HSEsol gives tetragonal Cs₂SrMnI₂Br₄ in I4/mmm, tetragonal (remark: doubtful: the cell and its end members may not have kept one structure) an energy of mixing from Cs2SrMnBr6 and Cs2SrMnI6 in the Fm-3m structure of 5.115 meV/atom.